With RPBE ΔSCF on r²SCAN+rVV10 geometries, we obtain for a surface Co atom (bonded to 9 Co, and to Cl and Mo of the adsorbate; level with the adsorbate-free surface's top heavy atom; one of 4 alike) beside reacted MoCl5 (split into Cl4Mo (on Co) and Cl (on Co)) on bare Co(0001) (coverage 1.19 per nm²) (remark: its lab check passed, but had no case like this; other products may be lower; about the mean of a spin-split line) a Co 2p3/2 BE shift from the substrate signal of -0.33 eV. With PBEsol ΔSCF on r²SCAN+rVV10 geometries, we obtain for a surface Co atom (bonded to 7 Si, and to S of the adsorbate; 0.4 Å below the adsorbate-free surface's top heavy atom) beside reacted SF4 (split into FS (on Co and Si) and 3 × F (on Si)) on adsorbate-free (111) surface of CoSi2 with Si/Co/Si as its top three atomic layers (coverage 0.91 × 10¹⁴ cm⁻²) (remark: its lab check passed, but had no case like this; other products may be lower) a Co 2p3/2 BE shift from the substrate signal of 0.13 eV.